Simulation summary

| compound | symmetry | theory | average volume per atom [Å3/atom] |
|---|---|---|---|
| HfMn2P2 | I4/mmm, No. 139 | DFT (LDA) | 12.5 |